DFT results

- Cd4SeS3 in P-43m: r2SCAN lattice thermal conductivity (κxx + κyy + κzz)/3 at 300 K 9.875 W/mK, lattice thermal conductivity (κxx + κyy + κzz)/3 at 300 K with one isotope per element 10.19 W/mK
- CdMg₃O₂S₂ in C2, lattice fixed to that of Mg₃ZnO₂S₂: r2SCAN lowest ω_opt(Γ) (< 0 if imaginary) 85.75 cm⁻¹, ε∞ (isotropic average) 4.088, mean long-wavelength refractive index 2.022
- AlAsInSb in Pmm2, biaxially strained by -3.6% in the (100) plane, cell otherwise fixed: r2SCAN elastic strain energy 34.60 meV per atom, avg. in-plane stress (+ = tension) -5.743 GPa
- NbTaVW in F4̄3m: PBEsol elastic stiffness coefficient c44 50.59 GPa, ħω_p (directional average) 7.993 eV, direction-averaged resistivity scaling figure of merit (ρ0λ) 4.764 10⁻¹⁶ Ω m², ν_VRH 0.374, longitudinal acoustic velocity (polycrystalline average) 4.786 km/s, polycrystalline transverse sound velocity 2.144 km/s
- MgHg2Zn2Te5 in R3m: PBEsol formation energy -0.36 eV per atom
- AsGaNa in C2/m: r2SCAN V/N 23.2 Å³/atom
- HfZrTa2Si2 in I4mm: PET-MAD-S 1.6 (machine-learned potential) formation energy -0.73 eV per atom
- BeS₄Te₂Zn₅ in P3m1: r2SCAN calculated minimum direct band gap 0.854 eV
- CaF₆He₂Ti in Fm3̄m: LDA formation energy -3.09 eV per atom
- KMgNa₂P₄RbZn₃ in Cm: PBEsol polycrystalline transverse sound velocity 2.405 km/s, θD from elastic constants 283.1 K
- SeSn₃SrTe₃ in Amm2: MS-PBEl formation energy -0.64 eV per atom
- AlCOY in R3̄m: r2SCAN formation energy -1.92 eV per atom
- SnTiZr in P4/nmm: r2SCAN electrical resistivity at 300 K 45.7 uOhm cm
- Hf₂SSe₅Ti in Cm, pressurized to 3 GPa: HSE06+D3(BJ) calculated minimum direct band gap 0.279 eV
- Cd₂Ni₃Si in R3̄m: PET-OMat-S (machine-learned potential) formation energy -0.21 eV per atom
- Co₂CuMnN in P4/mmm: LDA magnetization M 0.63 μ_B/atom
- Cd₂OSe in Fdd2: r²SCAN50 calculated E_gap 3.26 eV
- Ga₅N₂PSb₂ in R3m: WC (remark: doubtful: it includes the strain energy of another functional's geometry) formation energy -0.01 eV per atom
- KAg3ZrSe4 in P-43m: LDA lowest ω_opt(Γ) (< 0 if imaginary) 42.08 cm⁻¹
- Sc2Se2Te in R-3m: r²SCAN+rVV10 V/N 26.4 Å³/atom
- CaVMnP2 in I-4m2: r2SCAN (remark: doubtful: it relaxed to a cell whose proportions differ from the given one's by over 8%) V/N 17.7 Å³/atom
- BaGaSi in P6̄m2, lattice fixed to that of BaCuSi: r2SCAN electrical resistivity at 300 K 76.8 uOhm cm
- TiV₃ in P4/nmm: HSE06 V/N 14.1 Å³/atom
- LaO₃Y in Imma: PBEsol calculated E_gap 3.78 eV
- C₃Ge₄Si₃Sn₂ in P1: MACE-MPA-0 (machine-learned potential) formation energy 0.51 eV per atom
- Hg₃SeTe₃Zn in R3m: B3PW91 calculated E_gap 0.73 eV
- Fe₂O₄Pb in Fd3̄m: PBEsol (remark: not the ground state) V/N 12.6 Å³/atom
- Ag2SiO3 in P21/c: LDA (remark: doubtful: it includes the strain energy of another functional's geometry) formation energy -1.52 eV per atom
- CsNdO₂ in R3̄m, pressurized to 2 GPa: r²SCAN+SOC magnetization M 0.75 μ_B/atom
- CaSeO4 in I-4: HSE06 V/N 26.6 Å³/atom
- AgAuO₄Sr₂ in C2/m, biaxially strained by +1% in the (100) plane, cell otherwise fixed: PBEsol+D3(BJ) elastic strain energy 1.495 meV per atom, avg. in-plane stress (+ = tension) 1.997 GPa
- Ba₃Mn₂O₈ in R3̄m: MS0 magnetization M 0.31 μ_B/atom